Calculated properties

The reaction N-H* + Ru(chd)(CO)3 → N-Ru(CO)3(chd·H)* (with further changes of bonds; Ru(chd)(CO)3 = tricarbonyl(1,3-cyclohexadiene)ruthenium) on AlN(0001) surface terminated by NH2 on three quarters of the top Al and by NH3 on the remaining quarter (in-plane cell area 1.00 nm², pressure of the gas 10 Pa) was studied in transition-state theory on rev-vdW-DF2//r2SCAN+rVV10 (remark: this method missed its lab check on sticking probabilities; includes a surface proton's move; other bonds change too; the polar slab has an unscreened field; the product can fall back, so it assumes a further step that takes 1 s; with estimated vibrations), where its log10 of the site-normalized net reaction rate in s⁻¹ at 150 °C, with competing channels neglected equals -31.5, its log10 of the site-normalized net reaction rate in s⁻¹ at 250 °C, with competing channels neglected equals -28.0, its log10 of the site-normalized net reaction rate in s⁻¹ at 350 °C, with competing channels neglected equals -25.7 and its log10 of the site-normalized net reaction rate in s⁻¹ at 450 °C, with competing channels neglected equals -23.9.
Within transition-state theory on r2SCAN+rVV10, the reaction Mo(cht)(CO)3 → Mo(cht)(CO)2* + CO (Mo(cht)(CO)3 = tricarbonyl(cycloheptatriene)molybdenum) on amorphous Al2O3 with 7.2×10¹⁴ OH/cm² (in-plane cell area 1.11 nm², pressure of the gas 10 Pa) (remark: not checked against measurements; one patch of a glass that a learned potential made; the slab has a lower form) is found to have a k_B T² d ln k_des/dT for the gaseous product at 250 °C of 0.20 eV, a log10(ν_des / s⁻¹) of the gaseous product at 250 °C of 14.4 and a log10 k_des (k_des in s⁻¹) for the gaseous product at 250 °C of 12.4.
Within ωB97M-V//ωB97X-D3(BJ), the TiCl3 + NH3⁺ product channel in the gas-phase dissociation of TiCl3(NH3)⁺ (remark: not checked against measurements; unsure, as CCSD(T) disagrees) is found to have a reaction energy for dissociation at 0 K of 3.79 eV.
Within HSE06 on r2SCAN geometries, an In atom (bonded to 6 O; 3.62 Å from the defect) at an O vacancy (charge 0; the missing O was bonded to 1 In and 2 Zn; nearest metals In at 1.2 Å, Zn at 2.3 Å, Zn at 2.4 Å, In at 3.0 Å and Zn at 3.1 Å) in amorphous In-Ga-Zn oxide (In:Ga:Zn = 2:1:3) (remark: such values missed their lab check, which had only other elements; a learned potential made the glass; includes a lasting rearrangement of the glass) is found to have a quadrupole coupling constant C_Q of ¹¹⁵In of -244 MHz.
O-site S in alpha-tin monoxide was studied in HSE06 hybrid DFT (remark: this method missed its lab check), where its only stable charge state q equals 0.00 e.
Within r2SCAN meta-GGA, an extra Bi atom in organosilicate glass (SiCOH) with CH2 as a quarter of its bridges (mean over cells' lowest sites) (remark: not checked against measurements; the glass is a bond-switching model) is found to have a (+1/+2) thermodynamic transition level above the valence band edge of 0.45 eV, a (0/+1) thermodynamic transition level above the valence band edge of 1.89 eV and a (-1/0) thermodynamic transition level above the valence band edge of 4.29 eV.
the transition state for diffusion of O into the Ru(10-10) surface (1.4 O atoms/nm², between its most stable site on the surface and that up to 2.15 Å deep) was studied in rev-vdW-DF2, where its lower frequency of the two O modes orthogonal to the reaction coordinate in a rigid host equals 547 cm⁻¹ and its higher of the two O vibrational frequencies perpendicular to the path (host atoms fixed) equals 668 cm⁻¹.
A Ga-on-As antisite defect in zinc-blende gallium arsenide (space group #216) (charge -1, spin 1/2, about C3v symmetry, nucleus: As with 4 Ga at 2.44 to 2.48 Å, 3.95 Å from the atom with the most spin, mean of 3 alike) was studied in DD-PBE0 on HSE06 geometries, where its C_Q(⁷⁵As) equals -15.6 MHz and its ∫(ρ↑ − ρ↓) dV over the atom's Voronoi cell equals 0.036 electrons.
A Ga atom (bonded to 4 O; 3.14 Å from the defect) at an O vacancy (charge 0; the missing O was bonded to 2 Ga and 1 Zn; nearest metals Ga at 1.4 Å, Ga at 1.6 Å, Zn at 1.7 Å, Ga at 3.1 Å and Ga at 3.5 Å) in amorphous In-Ga-Zn oxide (In:Ga:Zn = 1:1:4) was studied in HSE06 on r2SCAN geometries (remark: such values missed their lab check; a learned potential made the glass), where its NQCC C_Q for Ga-71 equals 7.9 MHz.
the dissociation of TaF5(AsH3) into TaF4(AsH3) and F in the gas phase was studied in r2SCAN-D4//ωB97X-D3(BJ) (remark: not checked against measurements), where its ΔE_diss(0 K) equals 6.26 eV.
TaF4 adsorbed on the Al-terminated Al3Ta(110) surface was studied in RPBE//rev-vdW-DF2 (remark: the same calculation in rev-vdW-DF2 missed its lab check on binding energies), where its Gibbs adsorption energy within the harmonic approximation at 200 °C and 10 Pa equals -0.51 eV, its Gibbs adsorption energy within the harmonic approximation at 300 °C and 10 Pa equals -0.22 eV and its Gibbs adsorption energy within the harmonic approximation at 400 °C and 10 Pa equals 0.06 eV.
Within vdW-DF2, N2 adsorbed on the bare (110) facet of Mo (molecularly adsorbed at 0.89 per nm²) is found to have a shortest N(adsorbate)-Mo(surface) bond length of 2.12 angstrom.
Within LAK on r2SCAN geometries, an O atom (neighbours Ga at 1.83 Å (which has 3 O), Ga at 1.89 Å (5 O), Zn at 1.92 Å (4 O); 3.25 Å from the defect) at an O vacancy holding one H (charge 0; as H on metal; the missing O was bonded to 3 Ga; nearest metals Ga at 1.6 Å, Ga at 1.8 Å, Ga at 2.0 Å, Ga at 3.5 Å and Ga at 3.5 Å) in a-GaZnO (Ga:Zn = 5:1) (remark: not checked against measurements; a learned potential made the glass; the structure isn't a minimum in HSE06; this form is never the stable one in HSE06) is found to have a contact hyperfine parameter for O-17 of -21.5 MHz, a ¹⁷O hyperfine tensor eigenvalue closest to zero of -10.8 MHz, a principal value of A(¹⁷O) with the second-largest magnitude of -11.3 MHz and a principal value of A(¹⁷O) with the largest magnitude of -42.4 MHz.
Within PBEsol (partly with r2SCAN force constants) + T-matrix and Boltzmann transport, B-site Fe in cubic BN (boron nitride) (space group #216) ([defect] = 1×10²⁰ cm⁻³, q = +1, ignoring scattering from mobile carriers) (remark: the same calculation in r2SCAN missed its lab check on dopants that give free carriers; the defect's scattering is probably a little low; from a small supercell, whose images affect the defect strongly) is found to have a phonon thermal conductivity at 300 K with mean free paths limited to 20 nm by boundary scattering of 58.4 W m⁻¹ K⁻¹, a phonon thermal conductivity at 300 K with mean free paths limited to 100 nm by boundary scattering of 143 W m⁻¹ K⁻¹ and a phonon thermal conductivity at 300 K with mean free paths limited to 1000 nm by boundary scattering of 248 W m⁻¹ K⁻¹.
the gas-phase ligand exchange HfF4 + AlH3 → HfHF3 + AlH2F was studied in CCSD(T)//ωB97X-D3(BJ) (remark: not checked against measurements), where its Δ_rH(298 K) equals 25.0 kJ mol⁻¹.
An In atom (bonded to 5 O at 2.03 to 2.36 Å) in amorphous InGaZnO_x (In/Ga/Zn molar ratio 3/2/1) (undefected host, quenched structure no. 2) was studied in LAK on r2SCAN geometries (remark: such values missed their lab check, which had only other elements; a learned potential made the glass), where its quadrupole coupling constant C_Q of ¹¹⁵In equals -160 MHz.